First-principles data

| crystal | symmetry | system | method | change in net spin moment caused by a single vacancy [μB] |
|---|---|---|---|---|
| Ag2Pd3S | P4132 | neutral sulfur vacancy defect (VS) | r²SCAN | 0.00 |
| AlLa2N3 | C2/c | neutral nitrogen vacancy defect (VN) | r²SCAN | 1 |